Computed values

P42/nmc-phase HfO2 whose cation sites are 3.12% V and whose anion sites are 1.56% N (cell and ions relaxed to zero stress, single Hf31VO63N SQS cell) was studied in r2SCAN+rVV10 (remark: the tetragonal cell is distorted, and is tetragonal only on average), where its mean qB(V) equals 2.22 e, its mean qB(Hf) equals 2.73 e, its mean qB(O) equals -1.36 e and its mean qB(N) equals -1.34 e. Within r2SCAN+rVV10, monoclinic (P21/c) Hf0.5Zr0.5O2 with V on 12.5% of cation sites and N on 6.25% of anion sites (cell and ions relaxed to zero stress, single Hf14Zr14V4O60N4 SQS cell) is found to have a mean qB(V) of 2.20 e, a mean qB(Hf) of 2.71 e, a mean qB(Zr) of 2.68 e, a mean qB(O) of -1.32 e and a mean qB(N) of -1.22 e.